Computed values

[r2SCAN meta-GGA] ScAu5Zn4 [P4/mmm]: mean Sc Bader volume = 10.6 Å3, mean Au Bader volume = 21.3 Å3, mean Zn Bader volume = 11.5 Å3
[r2SCAN meta-GGA] BaMgZn2Al2 [P-3m1]: reflectivity (450 nm) = 66 %, reflectivity (550 nm) = 66 %, reflectivity (633 nm) = 61 %, reflectivity (650 nm) = 60 %